DFT results

We ran DFT-LDA on KNbO3 (P4mm) (-3% uniaxial strain along [001]) (remark: doubtful) and found that its min. optical phonon freq. at Γ (imag. as negative) is -192.2 cm-1.

We ran PET-OMat-S (machine-learned potential) on GaAlSb2 (No. 160) and found that its min. optical phonon freq. at Γ (imag. as negative) is 40.08 cm-1.

When SnGe4 (No. 160) (+1.6% uniaxial strain parallel to [0001]) is calculated with GGA-PBEsol, the min. optical phonon freq. at Γ (imag. as negative) is 36.80 cm-1.

When Fe2TaGe (No. 225) is calculated with SevenNet-0 (machine-learned potential), the min. optical phonon freq. at Γ (imag. as negative) is 129.7 cm-1.